Simulation summary

r²SCAN+rVV10, harmonic gives rock-salt MgTe (element: Te) a square root of the one-axis MSD of tellurium atoms at 298 K from vdW-corrected r²SCAN of 0.101 Å.
r²SCAN+rVV10, harmonic gives Os4Te3Se5 (Pm) a square root of the one-axis MSD of tellurium atoms at 298 K from vdW-corrected r²SCAN of 0.056 Å.
r²SCAN+rVV10, harmonic gives ScHf3Zr2CuTe2 (Amm2) (element: Te) a square root of the one-axis MSD of tellurium atoms at 298 K from vdW-corrected r²SCAN of 0.067 Å.